Computed values

a 2D SnSiSeTe sheet with the SnS prototype structure, Si and Se on the upper face and Sn and Te on the lower face (coherent P → −P switching at fixed lattice parameters, s the all-atom path length) was studied in r2SCAN+rVV10 (remark: not checked against measurements; the gap closes away from the polar form, so it's sensitive to the k-mesh), where its energy at a distance of 1.87 Å along the path minus the initial energy equals 293.6 meV per 4-atom cell, its energy at a distance of 2.13 Å along the path minus the initial energy equals 90.2 meV per 4-atom cell and its energy at a distance of 2.4 Å along the path minus the initial energy equals 0.0 meV per 4-atom cell.